DFT results

Task: estimate the r2SCAN result for trigonal LiLuCu₂As₂ (P3̄m1).
Answer: mean Bader atomic volume of lithium 3.3 Å³, mean Bader atomic volume of lutetium 14.6 Å³, mean Bader atomic volume of copper 14.5 Å³ and mean Bader atomic volume of arsenic 24.3 Å³

Q: What does r2SCAN give for YScAg6 (C2/m)?
A: The CIELAB lightness L* is 76, the colour parameter a* is 3, the yellowness (b*) is 8 and the C* (CIELAB color) is 9.

Task: estimate the r2SCAN shifted to the HSE06 gap result for triclinic CsTa₂(P₃O₁₀)(PO₄)₂ (P1̄).
Answer: long-wavelength refractive index 1.67, ε∞ 2.77, 589 nm refractive index 1.69, double refraction at long wavelengths 0.022, birefringence Δn at 589 nm 0.024 and Abbe number (νd) 37

Q: What does r2SCAN+rVV10 give for orthorhombic Ba₂CdNpS₅ (Cmc2₁)?
A: The occupied Np 5f band centre relative to the VBM is -0.78 eV, the S 3p PDOS per atom integrated over occupied states is 5.0 and the occupied S 3p band centre relative to the VBM is -1.84 eV.

Q: What does r2SCAN+rVV10 give for triclinic CdB₃O₃(OH)₅·H₂O (P1̄)?
A: The splitting of the top two valence bands is 0.00 eV.

Task: estimate the r2SCAN result for tetragonal CoGa₅ (I4/mcm).
Answer: ε2^inter(0.5 eV) 31, ε2^inter(0.75 eV) 25, ε2^inter(1 eV) 29, ε2^inter(1.25 eV) 28, ε2^inter(1.5 eV) 45 and ε2^inter(2 eV) 52

Task: estimate the r2SCAN+rVV10 result for triclinic RbCuInBr₆ (P1).
Answer: atomic volume 32.3 A^3/atom

Task: estimate the r2SCAN result for orthorhombic Sc₂HfPd₃Ge₃ (Amm2).
Answer: reflectivity for light of wavelength 450 nm 44 %, reflectivity for light of wavelength 550 nm 45 %, reflectivity for light of wavelength 633 nm 50 % and reflectivity for light of wavelength 650 nm 49 %

Q: What does r2SCAN give for cubic AgF (Pm3̄m)?
A: The reflectivity for light of wavelength 450 nm is 16 %, the reflectivity for light of wavelength 550 nm is 15 %, the reflectivity for light of wavelength 633 nm is 15 % and the reflectivity for light of wavelength 650 nm is 15 %.

Task: estimate the r2SCAN+rVV10 result for rhombohedral Sr₂RhGa (R3m).
Answer: optical absorption per unit volume of a small spherical particle in water between 400 and 700 nm 31 μm²/μm³ and optical absorption per unit volume of a small spherical particle in water between 700 and 1350 nm 11 μm²/μm³

Q: What does r2SCAN give for tetragonal La₂AgIn (P4/mmm)?
A: The magnetization M is 0.11 μB per atom.

Task: estimate the r2SCAN result for trigonal Hf₂Ni₆Ga (P3̄m1).
Answer: optical absorption per unit volume of a small spherical particle in water between 400 and 700 nm 15 μm²/μm³ and optical absorption per unit volume of a small spherical particle in water between 700 and 1350 nm 4.1 μm²/μm³

Task: estimate the r2SCAN result for orthorhombic Sc₄In₃Sn (Pmm2).
Answer: reflectivity for light of wavelength 450 nm 38 %, reflectivity for light of wavelength 550 nm 45 %, reflectivity for light of wavelength 633 nm 48 % and reflectivity for light of wavelength 650 nm 48 %

Q: What does r2SCAN+rVV10 shifted to the HSE06 gap give for triclinic C₁₃H₁₈ClNO₂ (P1̄)?
A: The optical absorption edge at 1 μm⁻¹ (direct transitions only) is 3.93 eV, the computed offset of the absorption onset above the band gap is 0.10 eV, the optical absorption edge at 10 μm⁻¹ (direct transitions only) is 3.95 eV, the α at 589 nm (direct transitions only) is 0.00 per μm and the ideal solar cell efficiency for a 0.5 μm thick absorber with direct absorption only is 0.1 %.

Q: What does r2SCAN give for orthorhombic LaAuAl (Pnma)?
A: The ε2^inter(0.5 eV) is 52, the ε2^inter(0.75 eV) is 35, the ε2^inter(1 eV) is 39, the ε2^inter(1.25 eV) is 30, the ε2^inter(1.5 eV) is 21 and the ε2^inter(2 eV) is 21.

Task: estimate the r2SCAN result for Ce2NbReN6 (P21/c).
Answer: Fermi-level DOS projected onto Ce 5d orbitals (per eV per Ce atom) 0.086, Fermi-level DOS projected onto Ce 4f orbitals (per eV per Ce atom) 1.38, Fermi-level DOS projected onto Nb 4d orbitals (per eV per Nb atom) 0.39, Fermi-level DOS projected onto Re 5d orbitals (per eV per Re atom) 1.15 and Fermi-level DOS projected onto N 2p orbitals (per eV per N atom) 0.13